According to r²SCAN, a Hg-on-Au substitution (next to 2 In, 4 Mg and 3 Y) in Mg₂Y₃Au₃In (space group Cm) (1 in 9) has a density of states N(E) averaged over approximately E_F ± 0.4 eV of 0.591 states/eV per atom.

According to WC, a neutral Ba vacancy (14-fold site) in Ba₄SrGaAl₅ (space group P-6m2) (33-atom cell) has a density of states N(E) averaged over approximately E_F ± 0.4 eV of 0.716 states/eV per atom.

At the r2SCAN+SOC level, a W-on-Hf substitution (18-fold site) in Hf₂Ni₁₂P₇ (space group P-6) (1 in 4) shows a density of states N(E) averaged over approximately E_F ± 0.4 eV of 0.422 states/eV per atom.

According to HISS, a Ga-on-Zn substitution in CoPtZn₂ (space group Fm-3m) (1 in 16) (remark: doubtful) has a density of states N(E) averaged over approximately E_F ± 0.4 eV of 0.259 states/eV per atom.

At the HSE level, MnCoSb (space group Fm-3m) shows a density of states N(E) averaged over approximately E_F ± 0.4 eV of 0.409 states/eV per atom, a spin polarisation near the Fermi level of -11.12 % and a maximum site-projected spin moment of 4.390 μB.

According to LDA, ScCu₅ (space group F-43m) has a density of states N(E) averaged over approximately E_F ± 0.4 eV of 0.519 states/eV per atom.

According to r²SCAN, a neutral Pt-on-Ir antisite in Mg₃Ir₂PtIn₃ (space group P-62m) (27-atom cell) has a density of states N(E) averaged over approximately E_F ± 0.4 eV of 0.396 states/eV per atom.

At the r²SCAN level, a neutral Te vacancy in Sc2TeSe (space group P-6m2) (36-atom cell) shows a density of states N(E) averaged over approximately E_F ± 0.4 eV of 0.742 states/eV per atom.

According to rev-vdW-DF2, Au substituting for Nb in 2H-NbS2 (space group P63/mmc) (1 in 8) has a density of states N(E) averaged over approximately E_F ± 0.4 eV of 0.504 states/eV per atom.

At the HSE level, a neutral Mg-on-Si antisite (site 1 of 2) in Mg₂Si (space group P-62m) (54-atom cell) shows a density of states N(E) averaged over approximately E_F ± 0.4 eV of 0.209 states/eV per atom.

At the r²SCAN level, a neutral Mg vacancy in SrMgZn (space group P31m) (27-atom cell) shows a density of states N(E) averaged over approximately E_F ± 0.4 eV of 0.737 states/eV per atom.

According to rSCAN, a neutral Al-on-Hf antisite in HfCoAl5 (space group P4/mmm) (28-atom cell) has a density of states N(E) averaged over approximately E_F ± 0.4 eV of 0.348 states/eV per atom.

According to r²SCAN, Pt substituting for Rh (site 2 of 3) in Sr2Rh4InAs3 (space group C222) (1 in 12) has a density of states N(E) averaged over approximately E_F ± 0.4 eV of 0.589 states/eV per atom.

At the GGA-PBEsol level, Co₃Al₄ (space group R3m) shows a density of states N(E) averaged over approximately E_F ± 0.4 eV of 0.784 states/eV per atom, a spin polarisation near the Fermi level of -33.54 % and a maximum site-projected spin moment of 1.370 μB.

At the GGA-PBEsol level, a neutral Y-on-Al antisite in YZn₂Al₂ (space group I4/mmm) (25-atom cell) shows a density of states N(E) averaged over approximately E_F ± 0.4 eV of 0.372 states/eV per atom.

At the r²SCAN level, a neutral Au-on-Nb antisite in NbAu₂ (space group I4/mmm) (27-atom cell) shows a density of states N(E) averaged over approximately E_F ± 0.4 eV of 0.638 states/eV per atom.

At the GGA-PBEsol level, V₆PtGa (space group Pm-3) shows a density of states N(E) averaged over approximately E_F ± 0.4 eV of 1.229 states/eV per atom.

At the r2SCAN+SOC level, LaZrNbN3 (space group P21/m) shows a density of states N(E) averaged over approximately E_F ± 0.4 eV of 0.321 states/eV per atom.

At the r2SCAN+rVV10 level, neutral interstitial N in YNi₄Zn₈ (space group C2/m) (26-atom cell) shows a density of states N(E) averaged over approximately E_F ± 0.4 eV of 0.411 states/eV per atom.

According to HSE, InAlPSb (space group P3m1) has a density of states N(E) averaged over approximately E_F ± 0.4 eV of 0.032 states/eV per atom, a G_VRH of 31.76 GPa, an isotropic Young's modulus in the Voigt–Reuss–Hill (VRH) scheme of 80.81 GPa, a stiffness matrix element C11 of 101.1 GPa, a stiffness matrix element C12 of 37.75 GPa and a stiffness matrix element C13 of 31.24 GPa.

At the mBEEF level, a Mn-on-Cu substitution in MgHfNiCu (space group F-43m) (1 in 8) shows a density of states N(E) averaged over approximately E_F ± 0.4 eV of 0.640 states/eV per atom.

According to BEEF-vdW, a Ni-on-Cu substitution in V₃Cu₂ (space group I4/mmm) (1 in 10) has a density of states N(E) averaged over approximately E_F ± 0.4 eV of 0.857 states/eV per atom.

According to HISS, a neutral Sc vacancy in ScHf2Ga9 (space group P4/mmm) (48-atom cell) has a density of states N(E) averaged over approximately E_F ± 0.4 eV of 0.287 states/eV per atom.

According to r2SCAN+rVV10, Heusler HfNi₂Sn has a density of states N(E) averaged over approximately E_F ± 0.4 eV of 0.518 states/eV per atom.